Calculated properties

- CaSn5Se6 (space group C2/m), holes: r²SCAN with spin–orbit coupling (remark: The undoped crystal's own electrons and holes change the coefficient by 10 μV/K or more up to 10¹⁹ per cm³ at 600 K and up to 10¹⁹ at 900 K, and the second set's often at heavier doping and lower temperature too. Those values hang on the gap, and on giving electrons and holes the same relaxation time. r2SCAN usually makes a gap too narrow. HSE06 gives these bands a gap of 0.35 eV) maximum PF/τ at room temperature with a Seebeck coefficient of at least 100 μV/K in magnitude 8.9 ×10¹⁰ W/(m K² s)
- monoclinic stannous tungstate (space group #14), mobile electrons: r²SCAN with spin–orbit coupling thermoelectric power at 600 K and a carrier density of 1e+18 cm⁻³ -756 uV/K, thermoelectric power at 600 K and a carrier density of 1e+19 cm⁻³ -558 uV/K, thermoelectric power at 600 K and a carrier density of 1e+20 cm⁻³ -360 uV/K, thermoelectric power at 600 K and a carrier density of 1e+21 cm⁻³ -168 uV/K
- tetragonal As4Ga2MgSi (space group #121): r2SCAN average on-site force constant of Mg 109 N/m, average on-site force constant of Ga 139 N/m, average on-site force constant of Si 211 N/m, average on-site force constant of As 170 N/m
- orthorhombic AlP3Si (space group #62), positive charge carriers (holes): HSE06 with spin–orbit coupling thermoelectric power at 600 K and a carrier density of 1e+18 cm⁻³ 584 uV/K, thermoelectric power at 600 K and a carrier density of 1e+19 cm⁻³ 386 uV/K, thermoelectric power at 600 K and a carrier density of 1e+20 cm⁻³ 194 uV/K, thermoelectric power at 600 K and a carrier density of 1e+21 cm⁻³ 36 uV/K
- orthorhombic AlCdF6Na (space group #62), at 300 K: r2SCAN κ_lat 2.1 W/(m K), phonon thermal conductivity of the isotopically pure crystal 2.1 W/(m K), lattice thermal conductivity κ_L for 100 nm grains 1.7 W/(m K), phonon thermal diffusivity 0.75 mm²/s, volumetric heat capacity at constant volume 2.75 MJ/(m³ K), heat-capacity-weighted mean anharmonic linewidth relative to frequency (%) 5.1
- monoclinic Ge2STe (space group #11): r2SCAN constant-volume specific heat capacity at 298 K 0.314 kJ/(kg K)
- triclinic Nb3O24Sc11 (space group #1): r2SCAN band center of the strongest IR absorption 351 cm-1, IR intensity of the most intense mode 2757 km/mol, infrared intensity sum 49963 km/mol, highest polar LO phonon frequency 810 cm-1
- Ba2YSe3 (space group C2/m), at 600 K: r²SCAN+rVV10 cubic anharmonicity of the forces at classical thermal amplitudes as a percentage of the harmonic term 26, 4ph percentage of the scattering rate of heat-carrying modes 12, coherences' conductivity κ_C as a percentage of total lattice thermal conductivity 7
- tetragonal Ca2CuFeO3Se (space group #129): r2SCAN percent change in lattice parameter a per 1% change in volume 0.27, relative change in cell parameter c (%) for a relative volume change of 1% 0.46
- rhombohedral LiC3O3N3H3Cl (space group #160): r²SCAN and r²SCAN+rVV10 maximum Pockels coefficient r_max 0.64 pm/V, max. electro-optic FOM (n³r) 2.50 pm/V, largest electro-optic n³r normalised to the permittivity along the field 0.58 pm/V
- monoclinic O9Pb3TiZr2 (space group #8): r2SCAN maximum longitudinal piezoelectric stress coefficient 4.97 C/m², maximum longitudinal piezoelectric strain constant 92.2 pC/N, largest piezoelectric shear constant d 221 pC/N, absolute value of the hydrostatic piezoelectric charge coefficient 16.1 pC/N, maximum longitudinal piezoelectric voltage coefficient g_33* 98.9 mV m/N, maximum k_t² 28.8 %
- BaIn2As2 (space group P2/m): r²SCAN with spin–orbit coupling (remark: The undoped crystal's own electrons and holes change the coefficient by 10 μV/K or more up to 10¹⁸ per cm³ at 600 K and up to 10¹⁹ at 900 K, and the second set's often at heavier doping and lower temperature too. Those values hang on the gap, and on giving electrons and holes the same relaxation time. r2SCAN usually makes a gap too narrow. HSE06 gives these bands a gap of 0.67 eV) n_i at room temperature 2.3e+14 cm⁻³, n_i at 600 K 9.3e+16 cm⁻³, n_i at 900 K 1e+18 cm⁻³
- Nb3Sb(PO4)6 (space group R3): r2SCAN largest effective e_31 of a substrate-clamped film 0.62 C/m², energy harvesting figure of merit in the optimum orientation 3.0 GPa
- CaSO4 (space group P6422): r2SCAN (remark: signs depend on the cell's orientation) Pockels tensor component r41 -0.14 pm/V
- tetragonal Mg2O4Ru (space group #91): r2SCAN vib. free energy (50 K) 74 meV/atom, vib. free energy (100 K) 73 meV/atom, vib. free energy (200 K) 67 meV/atom, vib. free energy (298 K) 55 meV/atom, vib. free energy (600 K) -17 meV/atom, vib. free energy (1000 K) -168 meV/atom
- 4H-BaMn2O6Sr, at 600 K: r²SCAN+U phonon frequency below which 50% of the heat is carried for a grain size of 100 nm 103 cm-1, phonon frequency below which 90% of the heat is carried for a grain size of 100 nm 418 cm-1